Calculated properties

bulk Janus 3R-MoSSe, ultrathin sheet, 1 ML
functional: r2SCAN+rVV10
remark: doubtful
ionisation energy: 6.21 eV

Te5Se (P2), (100) surface, 5.8 Å film
functional: HSE06@PBE
ionisation energy: 5.74 eV

Al3PAs2 (I-4m2), (100) surface, 10.0 Å film
functional: PBEsol+D3(BJ)
ionisation energy: 5.31 eV

CdZnSe2 (Cm), (010) surface, 6.2 Å film
functional: GGA-PBEsol
ionisation energy: 5.82 eV

zinc-blende TiC (F-43m), (110) surface, 5.0 Å film
functional: r²SCAN
remark: doubtful: the k-points may have missed a band edge, or a crossing of bands
ionisation energy: 3.43 eV

antimony trisulfide, ultrathin sheet, in-plane strain ε_xx = ε_yy = -0.5%
functional: DFT-LDA
ionisation energy: 6.00 eV

carbon, Si on a lattice site in a sheet, 5.56% Si doping
functional: LAK
remark: doubtful
ionisation energy: 4.09 eV

quartz (silica) (P3₁21, #152), (0001) surface, 10.9 Å thin film
functional: HSE06@PBE
ionisation energy: 9.76 eV
expt.: SiO2 (amorphous): ionisation energy 9.4 eV

TlTaS₃ (Pnma, #62), (010) surface, 5.2 Å thin film
functional: HSE06@PBE
ionisation energy: 6.76 eV

chromium(III) oxychloride (Pmmn, #59), ultrathin sheet, number of layers: 3
functional: GGA-PBE
ionisation energy: 5.70 eV

InGaSeTe, ultrathin sheet
functional: HSE06@PBE
remark: doubtful
ionisation energy: 5.77 eV

ordered Sb₂Se₁.₅S₁.₅, ultrathin sheet
functional: r²SCAN
remark: doubtful
ionisation energy: 5.96 eV

ordered Cd₀.₅Zn₀.₅O (Pmn2₁, #31), (010) surface, 6.1 Å thin film
functional: GGA-PBE
ionisation energy: 5.66 eV

KNa₂Cl₃ (Immm, #71), (010) surface, 14.8 Å thin film
functional: r2SCAN+D3(BJ)
ionisation energy: 6.71 eV

CuPt-type In₀.₅Al₀.₅P, (11-20) surface, 4.1 Å thin film
functional: LAK
ionisation energy: 6.10 eV

Ga₃P₂As (Cm, #8), (010) surface, 17.5 Å thin film
functional: PBE+D3(BJ)
ionisation energy: 5.15 eV

CaZn2Sb2 (P-3m1), (10-11) surface, 10.4 Å film
functional: GGA-PBE
ionisation energy: 4.05 eV

Ga₆Te₃Se₂S, ultrathin sheet
functional: DFT-LDA
remark: doubtful
ionisation energy: 5.63 eV

germanium telluride (Ibam, #72), ultrathin sheet, 1 ML
functional: HSE06@PBE
ionisation energy: 4.89 eV

Cd2SnO4 (Pbam), (010) surface, 14.9 Å film
functional: DFT-LDA
ionisation energy: 6.25 eV

ordered Ga₀.₂₅Al₀.₇₅Sb (R3m, #160), (11-20) surface, 6.6 Å thin film
functional: DFT-LDA
ionisation energy: 4.91 eV

Bi2SbAsSeTe5 (Pm), sheet, 1 layer
functional: PBE+D3(BJ)
ionisation energy: 5.00 eV

Mg₃STe₂ (P3m1, #156), (11-20) surface, 6.5 Å thin film
functional: HSE06@PBE
ionisation energy: 6.15 eV

In6Se5S (Cm), sheet, 1 layer
functional: PBE+D3(BJ)
remark: doubtful
ionisation energy: 6.06 eV

BAlP₂ (R3m, #160), (11-20) surface, 7.0 Å thin film
functional: HSE
ionisation energy: 5.84 eV

K₄ZnAs₂ (R-3m, #166), (11-20) surface, 11.4 Å thin film
functional: r²SCAN
ionisation energy: 2.86 eV

Ga₂AlP₃ (Imm2, #44), (100) surface, 7.7 Å thin film
functional: RPBE+D3
ionisation energy: 5.46 eV

ordered Ge₀.₅Si₀.₅O₂ (P-42₁m, #113), (001) surface, 11.1 Å thin film
functional: PW91
ionisation energy: 6.34 eV

ordered Sb₂Se₀.₅Te₂.₅ (Cm, #8), (010) surface, 4.2 Å thin film
functional: GGA-PBE
ionisation energy: 5.00 eV

Al₂CTe (R3m, #160), (11-20) surface, 11.0 Å thin film
functional: r2SCAN+D3(BJ)
ionisation energy: 4.73 eV

zinc selenide, (110)-oriented film, around 10 Å in thickness
functional: revPBE
ionisation energy: 5.46 eV

ZnGeBr6 (R3), sheet, 5 layers
functional: HSE06@PBE
remark: doubtful
ionisation energy: 7.75 eV